Q: What does DFT-r2SCAN give for Al2Cu3NiHf2(11-20) [P3m1, No. 156] (6.2 Å film)?
A: The DOS within ~0.2 eV of E_F is 0.649 states/eV per atom.

Task: estimate the r2SCAN+SOC result for TaTi3C2N2(11-20) [R-3m, No. 166] (4.6 Å film).
Answer: DOS within ~0.2 eV of E_F 0.408 states/eV per atom

Task: estimate the DFT-PBEsol result for Y2La3Mg(101) [P4/mmm, No. 123] (10.6 Å film).
Answer: DOS within ~0.2 eV of E_F 1.493 states/eV per atom

Q: What does DFT-r2SCAN give for CrTaN [P31m, No. 157]?
A: The DOS within ~0.2 eV of E_F is 0.628 states/eV per atom.

Q: What does r2SCAN+rVV10 give for the (001) surface of MnB [Cmcm] (4.4 Å film)?
A: The DOS within ~0.2 eV of E_F is 0.472 states/eV per atom, the spin polarization near the Fermi level is -19.63 % and the maximum spin magnetic moment on a single atom is 3.100 μB.

Task: estimate the DFT-r2SCAN result for Al4CoSc2Ge2(100) [I4/mmm, No. 139] (6.0 Å film).
Answer: DOS within ~0.2 eV of E_F 0.506 states/eV per atom

Q: What does DFT-r2SCAN give for the (100) surface of Ti4Nb4Zn [I4/mmm] (14.0 Å film)?
A: The DOS within ~0.2 eV of E_F is 1.219 states/eV per atom.

Task: estimate the AM05 result for CuCaO2(110) [Cmmm, No. 65] (8.1 Å film).
Answer: DOS within ~0.2 eV of E_F 0.942 states/eV per atom

Task: estimate the DFT-r2SCAN result for HfNbCSn [P63mc, No. 186].
Answer: DOS within ~0.2 eV of E_F 0.509 states/eV per atom

Task: estimate the DFT-PBEsol result for CuNi3(010) [C2/m, No. 12] (4.9 Å film).
Answer: DOS within ~0.2 eV of E_F 1.669 states/eV per atom, spin polarization near the Fermi level -78.93 % and maximum spin magnetic moment on a single atom 0.675 μB

Task: estimate the TASK result for ZnNi4Sc5 [P4/mmm, No. 123].
Answer: DOS within ~0.2 eV of E_F 0.627 states/eV per atom

Task: estimate the DFT-PBEsol result for Zn5Hf4Ca(110) [P4/mmm, No. 123] (7.0 Å film).
Answer: DOS within ~0.2 eV of E_F 0.873 states/eV per atom

Q: What does DFT-HSE06 give for NpSi(001) [Cmcm, No. 63] (10.2 Å film)?
A: The DOS within ~0.2 eV of E_F is 0.495 states/eV per atom.

Q: What does DFT-HSE06 give for the (010) surface of Au2Al [Cmc21] (17.7 Å film)?
A: The DOS within ~0.2 eV of E_F is 0.255 states/eV per atom.

Q: What does DFT-PBEsol give for InNbHf(110) [I4mm, No. 107] (7.5 Å film)?
A: The DOS within ~0.2 eV of E_F is 1.354 states/eV per atom.

Q: What does DFT-PBEsol give for Mo2TaB2(100) [P4/mbm, No. 127] (9.1 Å film)?
A: The DOS within ~0.2 eV of E_F is 0.568 states/eV per atom.